HSE06 gives rhombohedral Zn₃InSb₃ [R3̄, rhombohedral] a theoretical band gap with spin-orbit coupling of 0.00 eV.
r²SCAN gives tetragonal Mg₅Pd₄Pt [P4/mmm, tetragonal] a theoretical band gap with spin-orbit coupling of 0.00 eV.
r²SCAN gives TaCo4Pd [F-43m] a theoretical band gap with spin-orbit coupling of 0.00 eV.
HSE06 gives tetragonal Ag₂Te (silver telluride) [P4/nmm, tetragonal] a theoretical band gap with spin-orbit coupling of 0.00 eV. In experiments on Ag2Te (P21/c), the band gap is 0.06 eV.
r²SCAN predicts that hexagonal Sr₂Mg₁₂Pt₇ [P6̄, hexagonal] has a theoretical band gap with spin-orbit coupling of 0.00 eV.
r²SCAN predicts that tetragonal PbLaPaO₂ [I4mm, tetragonal] has a theoretical band gap with spin-orbit coupling of 0.00 eV.
r²SCAN predicts that orthorhombic Mn₂Rh₃Sn [Cmmm, orthorhombic] has a theoretical band gap with spin-orbit coupling of 0.00 eV.
r²SCAN gives monoclinic Ag₂Sn₃Se₆ [C2/m, monoclinic] a theoretical band gap with spin-orbit coupling of 0.00 eV.
HSE06 gives Y4Sn3 [I-43d] a theoretical band gap with spin-orbit coupling of 0.00 eV.
r2SCAN+rVV10 predicts that tetragonal Ba₂MgAu₄Sb₃ [P4̄m2, tetragonal] has a theoretical band gap with spin-orbit coupling of 0.00 eV.
HSE06 predicts that tetragonal Pd₅InP [P4/mmm, tetragonal] has a theoretical band gap with spin-orbit coupling of 0.00 eV.
r²SCAN predicts that tetragonal V₅Pt₄Ga [P4/mmm, tetragonal] has a theoretical band gap with spin-orbit coupling of 0.00 eV.